Relaxed structures from a DFT study of Au on Ga's site at the Ga core of the 90° Shockley partial in GaAs (F-43m)

They can include metastable forms and reference structures, such as a clean host or a free molecule. Learned potentials proposed many of the starting structures, and made any amorphous part.

The defect in the dipole's cell (As288AuGa287, charge -2), relaxed in r2SCAN:
576
Lattice="19.6274 -19.6999 0.0151 21.968 19.6999 -0.0305 0 0 16.0337" pbc="T T T"
As 20.438 -16.829 0.015
Ga 22.727 -15.996 0.02
As 15.674 -13.541 0.01
As 22.625 -13.539 0.014
Ga 17.995 -12.721 0.014
Ga 24.905 -12.67 0.006
As 10.972 -10.272 0.02
As 17.967 -10.262 0.011
As 24.879 -10.228 0.004
Ga 20.286 -9.44 0.01
As 20.32 -6.984 0.01
As 27.203 -6.975 0.004
Ga 15.701 -6.155 0.002
Ga 22.636 -6.152 0.006
Ga 29.505 -6.174 0.018
Ga 8.618 -6.102 0.019
As 15.82 -3.702 0
As 22.748 -3.699 0.009
As 29.551 -3.733 0.017
As 8.555 -3.634 0.024
Ga 3.828 -2.867 0.019
Ga 18.176 -2.882 0.005
Ga 25.063 -2.857 -0.003
As 18.488 -0.437 -0.006
As 25.368 -0.415 -0.002
Ga 1.14 0.415 0.03
Ga 20.815 0.409 -0.004
As 28.122 2.819 -0.004
As 35.438 2.814 -0.002
As 7.642 2.899 -0.001
As 21.114 2.859 -0.006
Ga 30.534 3.567 0.048
Ga 23.454 3.696 -0.003
Ga 37.743 3.7 -0.015
As 16.673 6.144 -0.012
As 30.583 6.072 0.016
As 23.571 6.156 -0.003
Ga 32.919 6.931 -0.01
Ga 18.971 6.967 -0.011
Ga 25.905 6.976 0.004
As 19.013 9.421 -0.008
As 25.947 9.441 -0.003
Ga 14.433 10.221 0.012
Ga 21.312 10.254 -0.011
Ga 28.277 10.263 0.006
As 14.409 12.654 0.043
As 21.284 12.711 -0.017
As 28.264 12.735 -0.006
Ga 16.694 13.472 -0.019
Ga 23.588 13.54 -0.014
As 23.49 15.996 -0.022
Ga 18.859 16.796 -0.021
As 3.485 -0.415 0.093
Ga 8.063 0.441 0.105
Ga 31.863 -3.023 0.169
Au 13.879 0.593 0.221
As 32.378 -0.633 0.632
Ga 11.706 0.72 1.552
As 34.686 -0.612 1.714
As 12.23 -3.616 1.885
As 28.702 -0.451 1.943
As 10.943 3.017 1.945
As 16.985 -16.823 2.008
Ga 19.286 -15.992 2.019
As 19.17 -13.54 2.015
As 26.046 -13.495 1.996
Ga 14.458 -12.762 2.015
Ga 21.474 -12.717 2.015
As 14.46 -10.278 2.012
As 21.439 -10.263 2.011
As 28.304 -10.241 1.992
Ga 30.614 -9.486 1.999
Ga 9.807 -9.41 2.028
Ga 16.796 -9.45 2.017
Ga 23.74 -9.427 2.012
As 30.606 -7.066 2.004
As 16.836 -6.983 2.024
As 23.769 -6.978 2.009
As 9.821 -6.918 2.022
Ga 19.171 -6.164 2.016
Ga 26.074 -6.158 2.004
Ga 12.169 -6.091 1.96
As 5.048 -3.665 2.029
As 19.291 -3.706 2.023
As 26.16 -3.707 2.001
Ga 35.104 -3.022 1.983
Ga 14.658 -2.917 2.012
Ga 21.626 -2.867 2.011
Ga 28.468 -2.907 2.014
As 21.902 -0.416 2.014
Ga 17.336 0.375 1.979
Ga 24.242 0.427 1.984
Ga 39.314 0.427 1.98
As 17.637 2.833 1.972
As 4.247 2.872 2.008
As 24.602 2.872 2.003
Ga 34.134 3.553 1.992
Ga 19.959 3.67 1.986
Ga 26.984 3.669 2.003
Ga 6.495 3.766 1.978
Ga 13.195 3.88 1.98
As 20.101 6.133 1.993
As 27.068 6.14 2.008
As 34.087 6.059 1.989
As 13.256 6.29 2.011
Ga 29.423 6.925 2.025
Ga 8.7 7.031 1.953
Ga 15.573 6.987 1.996
Ga 22.415 6.973 1.998
As 15.584 9.421 2.009
As 22.466 9.435 1.996
As 29.454 9.418 2.009
Ga 17.873 10.24 1.998
Ga 24.782 10.268 1.999
As 17.841 12.685 1.994
As 24.768 12.731 1.993
Ga 20.125 13.52 1.99
Ga 27.089 13.571 2
As 20.023 15.971 1.978
Ga 22.301 16.812 1.981
As 21.998 19.27 1.994
Ga 32.897 -6.297 2.093
Ga 7.373 -2.786 2.065
As 15.02 -0.519 2.103
Ga 4.693 0.427 2.072
As 31.682 2.748 2.1
As 32.858 -3.874 2.195
As 7.094 -0.326 2.212
Ga 30.978 0.366 2.367
As 11.758 -0.387 3.77
Ga 35.707 0.4 3.834
Ga 11.179 -2.788 3.938
As 38.101 -0.433 3.905
Ga 27.635 0.391 3.936
As 14.263 2.862 3.948
As 20.443 -16.83 4.022
Ga 22.732 -15.997 4.029
As 15.671 -13.555 4.015
As 22.618 -13.547 4.02
Ga 17.994 -12.731 4.017
Ga 24.906 -12.715 4.017
As 10.974 -10.277 4.026
As 17.969 -10.273 4.017
As 24.864 -10.271 4.013
Ga 27.158 -9.464 4.002
Ga 13.299 -9.412 4.012
Ga 20.287 -9.448 4.015
As 20.327 -6.992 4.013
As 27.156 -7.034 4.008
As 13.322 -6.926 3.998
Ga 29.467 -6.319 4.008
Ga 15.685 -6.155 4.042
Ga 22.64 -6.154 4.011
Ga 8.672 -6.018 4.034
As 29.45 -3.909 4
As 36.244 -3.765 4.005
As 22.755 -3.701 4.009
As 8.696 -3.508 4.045
Ga 3.802 -2.878 4.022
Ga 18.141 -2.871 4.023
Ga 25.07 -2.871 4.003
As 3.479 -0.42 4.024
As 18.414 -0.418 4.039
As 25.322 -0.419 3.997
Ga 1.156 0.417 4.004
Ga 20.778 0.412 4.02
As 28.128 2.825 4.029
As 35.411 2.845 3.977
As 21.105 2.862 3.994
As 7.562 3.006 4.013
Ga 16.562 3.667 3.992
Ga 23.448 3.698 3.998
Ga 37.746 3.685 3.973
Ga 9.831 3.842 3.98
As 16.672 6.124 3.998
As 23.574 6.161 4.002
As 9.834 6.266 3.96
Ga 32.928 6.927 4.003
Ga 18.972 6.951 4
Ga 25.909 6.985 4.004
Ga 12.126 7.051 4.016
As 19.01 9.405 3.998
As 12.123 9.47 4.013
As 25.96 9.456 4.002
Ga 14.443 10.194 4.023
Ga 21.308 10.244 4.001
Ga 28.295 10.292 4.004
As 21.28 12.701 3.994
As 28.305 12.778 4
Ga 16.694 13.486 4.001
Ga 23.58 13.53 3.995
As 23.473 15.985 3.987
Ga 18.86 16.815 3.968
As 15.776 -3.7 4.059
Ga 14.053 0.384 4.123
Ga 30.559 3.592 4.103
As 30.583 6.084 4.057
As 14.43 12.618 4.053
Ga 31.671 -3.048 4.194
Ga 8.074 0.62 4.325
As 31.142 -0.644 4.69
Ga 10.288 0.622 5.397
As 28.871 -0.609 5.792
As 34.812 -0.48 5.879
Ga 39.255 0.41 5.932
As 10.933 2.943 5.934
As 16.955 -16.834 6.014
Ga 19.266 -16.008 6.023
As 19.158 -13.552 6.025
As 26.037 -13.496 6.038
Ga 14.502 -12.721 6.022
Ga 21.464 -12.729 6.026
As 14.484 -10.252 6.013
As 21.431 -10.273 6.022
As 28.302 -10.239 6.011
Ga 16.818 -9.45 6.026
Ga 30.605 -9.459 6.034
Ga 9.813 -9.407 6.031
Ga 23.731 -9.439 6.016
As 16.862 -6.995 6.026
As 23.758 -6.991 6.017
As 30.601 -7.036 6.039
As 9.827 -6.914 6.036
Ga 19.19 -6.162 6.018
Ga 26.062 -6.187 6.015
Ga 12.175 -6.072 6.02
As 5.006 -3.705 6.022
As 19.315 -3.706 6.01
As 26.13 -3.743 6.016
As 12.229 -3.584 6.027
Ga 28.433 -3.011 5.991
Ga 21.65 -2.866 6.015
Ga 35.084 -2.942 5.991
Ga 7.309 -2.817 6.029
As 21.945 -0.416 6.004
Ga 24.276 0.433 6.011
As 4.227 2.875 6.028
As 17.677 2.854 6.008
As 24.595 2.88 6.008
Ga 13.228 3.724 5.966
Ga 19.995 3.679 6.007
Ga 26.962 3.69 6.005
Ga 34.226 3.671 6.023
Ga 6.485 3.764 6.04
As 20.112 6.14 6.008
As 34.148 6.139 6.005
As 13.248 6.174 5.991
As 27.064 6.156 6.013
Ga 15.555 6.949 6.005
Ga 8.697 7.027 5.981
Ga 22.425 6.971 6.008
Ga 29.411 6.967 6.032
As 15.58 9.386 6.018
As 22.465 9.43 6.006
As 29.449 9.445 6.016
Ga 17.87 10.221 6.001
Ga 24.78 10.253 6.007
As 17.845 12.667 5.995
As 24.753 12.713 6
Ga 20.122 13.528 5.993
Ga 27.069 13.54 6
As 20.017 15.985 5.98
Ga 22.298 16.823 5.987
As 21.993 19.283 5.97
Ga 32.906 -6.292 6.062
As 32.874 -3.866 6.118
Ga 14.642 -2.804 6.072
As 6.756 -0.406 6.121
Ga 4.48 0.412 6.074
Ga 17.313 0.406 6.082
As 31.899 2.812 6.11
As 14.931 -0.351 6.248
Ga 32.564 0.419 6.345
As 10.195 -0.39 7.681
Ga 10.819 -2.782 7.932
As 25.494 -0.414 7.949
Ga 35.914 0.36 7.884
Ga 9.862 3.788 7.95
As 20.424 -16.833 8.034
Ga 22.711 -15.998 8.038
As 15.675 -13.549 8.031
As 22.617 -13.541 8.033
Ga 17.998 -12.731 8.035
Ga 24.896 -12.672 8.027
As 10.979 -10.262 8.038
As 17.974 -10.272 8.032
As 24.874 -10.229 8.024
Ga 13.313 -9.43 8.021
Ga 20.291 -9.442 8.028
Ga 27.173 -9.412 8.012
As 13.358 -6.956 8.002
As 20.332 -6.984 8.025
As 27.199 -6.971 8.023
Ga 15.71 -6.157 8.026
Ga 29.504 -6.174 8.037
Ga 8.598 -6.123 8.041
Ga 22.648 -6.149 8.025
As 36.236 -3.788 7.984
As 8.508 -3.665 8.046
As 15.84 -3.701 8.021
As 22.772 -3.69 8.021
As 29.559 -3.728 8.032
Ga 3.816 -2.869 8.038
Ga 18.2 -2.878 8.023
Ga 25.096 -2.857 8.026
As 18.548 -0.434 8.012
As 38.235 -0.439 7.972
Ga 1.117 0.41 8.047
Ga 20.87 0.413 8.017
Ga 27.894 0.416 7.957
As 35.435 2.808 8.008
As 7.624 2.881 8.014
As 21.133 2.866 8.014
As 28.174 2.86 7.986
As 14.349 3.006 8.003
Ga 16.634 3.748 8.014
Ga 23.467 3.698 8.02
Ga 37.743 3.69 8.005
As 30.592 6.109 8.025
As 9.832 6.221 7.973
As 16.704 6.183 8.016
As 23.576 6.157 8.017
Ga 32.934 6.945 8.013
Ga 12.13 6.998 7.993
Ga 18.998 6.991 8.012
Ga 25.909 6.968 8.023
As 12.125 9.429 8.007
As 19.021 9.438 8.013
As 25.944 9.432 8.016
Ga 14.436 10.188 8.018
Ga 21.318 10.264 8.008
Ga 28.271 10.255 8.025
As 14.421 12.614 8.039
As 21.283 12.719 8.003
As 28.248 12.721 8.013
Ga 16.692 13.472 7.991
Ga 23.585 13.542 8.004
As 23.481 15.997 7.996
Ga 18.857 16.799 7.987
As 3.46 -0.418 8.112
Ga 7.907 0.397 8.104
Ga 30.582 3.623 8.067
Ga 31.881 -3.023 8.171
Ga 13.879 0.625 8.303
As 32.409 -0.629 8.562
Ga 11.646 0.62 9.349
As 34.701 -0.613 9.762
As 12.25 -3.572 9.882
As 10.961 2.943 9.928
As 16.974 -16.83 10.033
Ga 19.277 -15.998 10.043
As 19.169 -13.545 10.039
As 26.039 -13.501 10.014
Ga 14.461 -12.763 10.035
Ga 21.472 -12.717 10.037
As 14.466 -10.277 10.031
As 21.443 -10.261 10.032
As 28.296 -10.234 10.009
Ga 16.802 -9.453 10.034
Ga 30.598 -9.461 10.014
Ga 9.817 -9.399 10.048
Ga 23.743 -9.42 10.032
As 16.852 -6.988 10.037
As 23.778 -6.969 10.03
As 30.594 -7.04 10.034
As 9.833 -6.905 10.038
Ga 19.187 -6.163 10.031
Ga 12.183 -6.057 9.969
Ga 26.083 -6.141 10.029
As 5.034 -3.671 10.049
As 19.325 -3.705 10.032
As 26.188 -3.69 10.033
Ga 35.095 -3.029 9.999
Ga 21.663 -2.86 10.029
Ga 14.697 -2.815 10
As 22.012 -0.414 10.01
As 28.781 -0.441 10.039
Ga 17.507 0.404 10.032
Ga 24.38 0.416 9.999
Ga 39.29 0.417 10.001
As 4.232 2.869 10.024
As 17.709 2.864 10.016
As 24.634 2.871 10.015
Ga 34.127 3.546 10.012
Ga 20.013 3.694 10.021
Ga 27.012 3.655 10.035
Ga 6.481 3.756 9.987
Ga 13.206 3.831 9.982
As 27.084 6.132 10.021
As 34.094 6.057 10.007
As 20.122 6.152 10.016
As 13.263 6.251 10.014
Ga 29.434 6.935 10.05
Ga 8.689 7.038 9.966
Ga 15.571 6.988 10.021
Ga 22.432 6.984 10.02
As 15.58 9.421 10.032
As 22.471 9.444 10.015
As 29.461 9.426 10.027
Ga 17.869 10.247 10.017
Ga 24.786 10.27 10.018
As 17.833 12.693 10.013
As 24.764 12.732 10.012
Ga 20.118 13.527 10.007
Ga 27.083 13.567 10.02
As 20.013 15.977 9.996
Ga 22.292 16.815 10
As 21.987 19.272 10.017
Ga 32.907 -6.339 10.072
Ga 28.505 -2.892 10.052
Ga 7.353 -2.795 10.093
As 15.22 -0.403 10.057
Ga 4.66 0.423 10.102
As 31.684 2.774 10.096
As 32.878 -3.944 10.159
As 7.044 -0.34 10.252
Ga 31.063 0.371 10.314
As 11.796 -0.363 11.661
Ga 11.208 -2.748 11.945
As 38.111 -0.431 11.948
Ga 35.691 0.361 11.898
Ga 9.83 3.833 11.936
As 20.445 -16.829 12.045
As 15.666 -13.564 12.035
As 22.624 -13.541 12.041
Ga 17.988 -12.734 12.038
Ga 24.913 -12.703 12.034
As 10.98 -10.274 12.045
As 17.971 -10.274 12.036
As 24.877 -10.253 12.032
Ga 13.301 -9.4 12.026
Ga 20.289 -9.444 12.035
Ga 27.17 -9.427 12.021
As 20.335 -6.987 12.034
As 27.185 -6.991 12.032
As 13.329 -6.91 12.005
Ga 29.484 -6.203 12.04
Ga 15.689 -6.131 12.031
Ga 22.649 -6.144 12.034
Ga 8.681 -6.006 12.048
As 36.234 -3.754 12.033
As 15.796 -3.672 12.034
As 22.779 -3.691 12.033
Ga 3.801 -2.876 12.045
Ga 18.172 -2.866 12.025
Ga 25.102 -2.852 12.048
As 25.425 -0.411 12.041
Ga 1.157 0.417 12.035
Ga 20.883 0.412 12.025
As 35.388 2.819 12.003
As 14.275 2.873 11.962
As 21.14 2.868 12.023
As 7.565 2.992 12.013
Ga 16.57 3.681 12.013
Ga 23.478 3.696 12.023
Ga 37.72 3.671 11.997
As 16.676 6.137 12.021
As 23.589 6.161 12.018
As 9.835 6.261 11.956
Ga 32.932 6.926 12.023
Ga 18.975 6.961 12.018
Ga 25.923 6.983 12.02
Ga 12.119 7.071 11.993
As 19.01 9.415 12.016
As 12.119 9.488 12.011
As 25.968 9.456 12.017
Ga 14.44 10.212 12.043
Ga 21.308 10.252 12.018
Ga 28.301 10.296 12.024
As 21.277 12.708 12.012
As 28.313 12.783 12.017
Ga 16.685 13.501 12.02
Ga 23.578 13.535 12.013
As 23.471 15.989 12.006
Ga 18.854 16.823 11.991
Ga 22.735 -15.994 12.05
As 29.507 -3.778 12.07
As 8.715 -3.497 12.054
Ga 31.777 -2.979 12.132
As 32.281 -0.642 12.085
As 3.49 -0.417 12.074
As 18.554 -0.426 12.052
Ga 14.105 0.386 12.059
As 28.145 2.824 12.062
Ga 30.555 3.587 12.121
As 30.591 6.084 12.075
As 14.421 12.634 12.071
Ga 27.795 0.359 12.154
Ga 8.112 0.61 12.33
Ga 10.373 0.639 13.34
As 10.921 2.974 13.909
Ga 13.189 3.801 13.918
As 16.954 -16.835 14.034
Ga 19.265 -16.005 14.043
As 19.161 -13.548 14.044
Ga 14.485 -12.73 14.036
Ga 21.468 -12.721 14.044
As 14.476 -10.256 14.026
As 21.438 -10.264 14.041
As 28.31 -10.233 14.021
Ga 9.817 -9.401 14.047
Ga 16.808 -9.442 14.036
Ga 23.739 -9.422 14.033
Ga 30.608 -9.439 14.038
As 16.851 -6.983 14.029
As 23.774 -6.972 14.038
As 30.605 -7.014 14.048
As 9.838 -6.904 14.048
Ga 19.184 -6.161 14.033
Ga 12.185 -6.052 14.029
Ga 26.081 -6.143 14.037
As 5.025 -3.693 14.038
As 19.309 -3.706 14.03
As 12.264 -3.563 14.027
Ga 21.646 -2.867 14.031
Ga 35.092 -2.909 14.03
Ga 7.338 -2.813 14.044
As 34.826 -0.462 13.997
As 21.956 -0.42 14.039
Ga 17.354 0.388 14.03
Ga 24.282 0.422 14.027
Ga 39.271 0.408 13.958
As 17.665 2.844 14.024
As 4.247 2.879 14.044
As 24.608 2.874 14.033
Ga 34.187 3.628 14.042
Ga 19.982 3.678 14.022
Ga 26.975 3.695 14.04
Ga 6.506 3.767 14.043
As 20.111 6.139 14.022
As 34.134 6.11 14.026
As 13.237 6.233 13.974
As 27.067 6.16 14.034
Ga 8.709 7.03 13.983
Ga 15.55 6.972 14.021
Ga 22.426 6.971 14.021
As 15.576 9.41 14.042
As 22.467 9.431 14.019
As 29.456 9.443 14.035
Ga 17.868 10.23 14.019
Ga 24.784 10.257 14.02
As 17.841 12.674 14.012
As 24.761 12.718 14.014
Ga 20.119 13.531 14.014
Ga 27.079 13.55 14.015
As 20.014 15.986 14
Ga 22.296 16.823 14.009
As 22.003 19.283 14.002
As 26.049 -13.492 14.05
Ga 32.905 -6.251 14.087
As 32.874 -3.831 14.133
As 26.188 -3.701 14.051
Ga 14.685 -2.771 14.053
Ga 28.471 -2.796 14.055
As 29.072 -0.451 14.06
Ga 4.544 0.421 14.111
As 31.852 2.76 14.127
Ga 29.417 6.959 14.055
As 6.85 -0.392 14.179
As 15.005 -0.346 14.166
Ga 32.392 0.32 14.284
As 10.452 -0.316 15.71
Ga 10.887 -2.756 15.949
Ga 27.729 0.359 15.885
Ga 35.97 0.385 15.922
Ga 9.873 3.805 15.945
Ga 13.305 -9.434 16.033
Ga 27.181 -9.416 16.026
As 13.351 -6.959 16.015
As 36.239 -3.794 16.009
As 38.265 -0.44 16.007
As 14.173 3.052 15.972
Ga 16.515 3.689 16.004
As 9.843 6.235 15.984
Ga 12.139 7.015 16.002
As 12.13 9.442 16.012
